DFT (r2SCAN) run on YCu2 in Imma, (011) surface finished: electron work function = 3.0 eV